RPBE on r2SCAN geometries run on dititanium nitride [P4_2/mnm], nickel interstitial (Ni(i)) (remark: not checked against measurements) finished: Ni defect formation energy (reference: elemental bulk Ni) = 2.48 eV